Simulation summary

Q: What does LDA give for CuGaLa in #194?
A: The density of states within about 0.2 eV of the Fermi level is 1.149 states/eV per atom.

Q: What does MS1 give for As4CdCuGe2 in #82 (-2.4% biaxial strain in the (001) plane) (remark: doubtful: the average over energy may be far from the value at the Fermi level itself, and can even change the other way)?
A: The density of states within about 0.2 eV of the Fermi level is 0.415 states/eV per atom.

Task: estimate the r²SCAN result for CoPd2PtSi4 in #6.
Answer: volume 14 Å³/atom

Q: What does MS-PBEl give for MnN3Sr3 in #176 (+1% biaxial strain in the (0001) plane)?
A: The density of states within about 0.4 eV of the Fermi level is 0.398 states/eV per atom and the largest spin moment on one atom is 1.288 μB.

Task: estimate the HSE12s result for C2N2S3 in #62.
Answer: electron effective mass 0.90 m_e

Task: estimate the PBEsol result for BiSbTe in #129.
Answer: lowest optical phonon at the zone centre (negative if imaginary) -33.30 cm⁻¹

Q: What does r²SCAN give for AgCuO4Sc2 in #12 (at 1.5 GPa)?
A: The longest distance from Cu to its first shell of neighbours is 1.858 Å and the change in volume is -1.076 %.

Task: estimate the r²SCAN result for Zr3GeP in P1 (Cm order with 38% unlike pairs).
Answer: volume 20 Å³/atom

Task: estimate the WC result for Al4N3P in #160.
Answer: density of states within about 0.2 eV of the Fermi level 0.125 states/eV per atom

Q: What does PBEsol give for FeLaO6Ti2 in #146?
A: The magnetic moment is 0.3 μB/atom.

Task: estimate the MACE-MPA-0 (machine-learned potential) result for Co5CrCu2 in #139 (remark: without LO-TO splitting).
Answer: highest zone-center phonon 235 cm-1

Q: What does rev-vdW-DF2 give for Bi2CuLiO2S2 in #115?
A: The elastic Debye temperature is 300.5 K.